rev-vdW-DF2 predicts that S at a subsurface interstitial site of Ta(110) (1.6 S nm⁻², minimum-energy subsurface site no deeper than 2.15 Å) (remark: a host atom moved far off its site) has a height h of S above the top atoms of the bare surface of -0.51 Å, a S–Ta nearest-neighbour distance of 2.29 Å and a partial charge on S from Bader analysis of -1.43 e.
rev-vdW-DF2 predicts that subsurface S interstitial at the Si-terminated NiSi2(111) surface (2.0 × 10¹⁴ S atoms/cm², most stable position in the 2.58–5.16 Å depth range) (remark: a whole plane shifted sideways, so it may depend on the slab's size) has a height h of S above the top atoms of the bare surface of -4.85 Å, a S–Ni nearest-neighbour distance of 2.09 Å, a S–Si nearest-neighbour distance of 2.12 Å and a partial charge on S from Bader analysis of -1.25 e.
rev-vdW-DF2 gives the transition state for S diffusion into Si/Ti-terminated TiSi(210) (axes b < c < a, 1.0 S atoms/nm², between its most stable site up to 2.15 Å deep and that 2.15 to 4.3 Å deep) (remark: the saddle leads to a state with a displaced host atom) a height h of S above the top atoms of the bare surface of -3.73 Å, a S–Ti nearest-neighbour distance of 2.21 Å, a S–Si nearest-neighbour distance of 2.46 Å and a partial charge on S from Bader analysis of -1.27 e.